DFT results

ZrV2Se4 (Cm), at 300 K; r2SCAN meta-GGA; κL along a in a single 100 nm grain 2.9 W/mK; phonon thermal conductivity in the b direction inside one 100 nm grain 4.5 W/mK; single-grain lattice thermal conductivity κl (c axis, 100 nm grain) 2.7 W/mK